Calculated properties

## gas-phase electron–SnF2(NH2)2 collision process yielding the SnF(NH2)2⁺ fragment ion, a neutral F atom and 2 free electrons
CCSD(T)//ωB97X-D3(BJ) results
remark: not checked against measurements
thermodynamic threshold (T = 0 K): 12.54 eV

## low-density amorphous InGaZnO4 (5.53 g/cm³), O atom (neighbours Ga at 1.91 Å (which has 4 O), Zn at 1.98 Å (4 O), Zn at 2.06 Å (4 O), In at 2.27 Å (5 O); 2.33 Å from the defect) at an O vacancy (charge +2; the missing O was bonded to 1 Ga and 2 Zn; nearest metals Zn at 2.2 Å, Ga at 2.3 Å, Zn at 2.5 Å, Zn at 3.1 Å and Ga at 3.7 Å)
r2SCAN with half a core hole results
remark: such values missed their lab check; a learned potential made the glass
O K-edge XAS onset shift vs. the same atom in the defect-free structure: 0.21 eV
ΔE_centroid (O K-edge XAS, relative to the same atom without the defect): -0.27 eV

## transition state in the aqueous cleavage of the Si-Si bond of Si(SiH3)F2-SiH3 (a cluster model of silicon) by HF, 1 further explicit water, etchant at 1 mol/L, direct path with no adduct; at this point: Si-F forms, Si-Si breaks and 2 H transfers
B3LYP-D4/C-PCM results
Si–Si distance to the leaving group: 2.799 Å
imaginary frequency (absolute value): 141 cm⁻¹
Si-F distance (forming bond): 1.636 Å
angle between the incoming and leaving groups at the reaction center: 90 deg

## CaSi2 (R-3m), jump of one matrix silicon atom into an adjacent vacant silicon site, Si(6c) → Si(6c) jump between equivalent sites, d = 2.38 Å, fractional displacement (-0.33, 0.33, 0.03), site with nearest neighbor Si at 2.38 Å
r2SCAN + a wind-force scattering model results
remark: this method missed its lab check; may be far off, as the crystal has few carriers
electromigration wind-force coefficient K, Z*_wind × ρ, with j parallel to the jump vector (negative = force in the direction of electron flow): -665 micro-ohm cm
K (Z_wind × ρ, electron wind), j ⊥ c, negative in the direction of electron flow: -580 micro-ohm cm

## bare Mo(110), reaction HfCp(NMe2)3 → C11H22HfN3* + H* (by C-H scission; HfCp(NMe2)3 = (cyclopentadienyl)tris(dimethylamido)hafnium), 1.12 nm² cell
optB88-vdW//r2SCAN+rVV10 results
remark: not checked against measurements
reaction energy from the separated reactants to the adsorbed products: -3.49 eV

## [YF2(H2O)6]⁺(aq) + F⁻(aq) ⇌ [YF3(H2O)4](aq) + 2 H2O
r2SCAN-D4/SMD//B3LYP-D4 with 12 explicit outer waters results
remark: the same calculation in ωB97M-V/SMD missed its lab check; the method's mean absolute error on like measurements is 1.9 log units
log10 of the complex formation constant at 25 °C: 2.1

## gaseous Me2SO2⁺, doublet, cation of: dimethyl sulfone
ωB97X-D3(BJ) results
minimum stockholder (Hirshfeld) spin population at an individual O atom: -0.01
maximum Hirshfeld atomic spin population for O: 0.80

## clean C54-TiSi2(001), reaction MoCl5 → MoCl4* + Cl* at a full inhibitor layer of aniline (bound by aniline → C6H6N* + H*; 4.5 per nm²), less one molecule per cell,, 1.57 nm² periodic slab model
r2SCAN+rVV10 results
remark: not checked against measurements; from a constrained structure, not a true saddle; the inhibitors move aside, over an unknown barrier; the slab has a lower form
transition-state energy relative to the separated reactants: -2.39 eV
activation energy from the adsorbed state: 0.03 eV
E_TS(inhibited) − E_TS(uninhibited), each at its best site: 4.86 eV

## Cu2LuSi2 (I4/mmm), crystal structure from r2SCAN
r2SCAN + Boltzmann transport with a constant mean free path results
remark: this method missed its lab check
low-field ordinary Hall constant at 295 K for a field applied along the a direction (positive if hole-like): 2.77 ×10⁻¹⁰ m³/C
low-field ordinary R_H (295 K, H ∥ c): 1.26 ×10⁻¹⁰ m³/C
low-field ordinary Hall constant at 295 K, averaged over field directions (positive if hole-like): 2.27 ×10⁻¹⁰ m³/C

## bare α-Al2O3(0001), surface Al atom (bonded to 3 O, and to N of the adsorbate; 0.3 Å above the adsorbate-free surface's top heavy atom) beside intact adsorbed NMe3, coverage 0.73 per nm²
PBEsol ΔSCF on r2SCAN+rVV10 geometries results
remark: its calibration, in a metal, may not carry over
Al 2p3/2 core-level binding energy (CLBE, from the surface's pre-adsorption vacuum level, aligned to one measured peak): 78.03 eV

## hydroxylated α-cristobalite SiO2(101) (single silanols, 4.9 OH/nm²), C atom (in CH3O3S; bonded to 3 H and S) of the adsorbed product of the step OH* + MeSO3H → O3SMe* + H2O, adsorbed at a surface density of 0.61 × 10¹⁴ per cm²
r2SCAN+rVV10 results
remark: the product may have lower forms
interatomic distance between bonded C and H atoms: 1.09 Å
interatomic distance between bonded C and S atoms: 1.76 Å
height above the topmost non-hydrogen atom of the adsorbate-free surface: 2.1 Å

## SiClN(CH3)2* on Si-terminated TiSi(210) (cell axes b < c < a)
rev-vdW-DF2 results
d(N_ads–Ti_surf), shortest: 2.26 Å
shortest Si-Si bond length at the adsorbate/surface interface: 2.41 Å
d(Si_ads–Ti_surf), shortest: 2.48 Å
intra-adsorbate C–N bond length: 1.48 Å
intra-adsorbate N–Si bond length: 1.83 Å
intra-adsorbate Si–Cl bond length: 2.13 Å

## Si(OEt)4 adsorbed on bare NiAl(110), not dissociated, surface concentration 1.08E14 cm-2
rev-vdW-DF2 results
remark: partly dissociated, with a bond stretched by over 18%
length of the shortest adsorbate-to-surface Si-Ni bond: 2.23 Å

## Ta2C (P-3m1), W migration by the vacancy mechanism, on Ta's site, paired with a vacancy of Ta
RPBE on r2SCAN geometries results
remark: not checked against measurements
solute–vacancy binding energy (positive = attractive): 0.15 eV

## amorphous oxide with a metal composition of In:Ga:Zn = 1:1:4, O atom (bonded to 2 In, 1 Ga and 1 Zn; 3.89 Å from the defect) at an O vacancy holding one H (charge +1; as H on metal; the missing O was bonded to 1 Ga and 2 Zn; nearest metals Zn at 1.9 Å, Ga at 1.9 Å, Zn at 2.3 Å, Zn at 3.5 Å and In at 3.6 Å)
HSE06 on r2SCAN geometries results
remark: such values missed their lab check; a learned potential made the glass
electric quadrupole coupling constant C_Q of the O-17 nucleus: 3.98 MHz

## GeF3 + Br channel of gas-phase GeF3Br dissociation
CCSD(T)//ωB97X-D3(BJ) results
remark: not checked against measurements
bond strength (BDE, 0 K): 3.46 eV